Computed values

Q: What does r2SCAN give for a (110)-oriented surface of GaMn2W (Fm-3m) (thickness t = 8.3 Å) (remark: doubtful)?
A: The γ_surf is 1.86 J m-2.

Q: What does r2SCAN give for Co2MgSi (Immm)?
A: The average DOS within approximately ±0.4 eV of the Fermi level is 0.487 states/eV per atom, the Voigt–Reuss–Hill shear modulus is 116.9 GPa, the VRH-averaged elastic modulus E is 290.4 GPa, the isotropic Poisson ratio (VRH) is 0.242, the vL (polycrystal) is 7.375 km/s and the transverse wave speed cT in a polycrystalline solid is 4.303 km/s.

Task: estimate the PBEsol result for Se replacing Br in AuBr4Cl2CuRb2 (I4/mmm) (1 of 12 replaced).
Answer: substitutional energy 1.87 eV

Q: What does N12 give for a neutral S vacancy defect (next to 3 Ti) in HfS4Ti (P21/m) (36 atoms per supercell, pure elements as reference) (remark: doubtful: it includes the strain energy of another functional's geometry)?
A: The defect formation energy is 1.18 eV.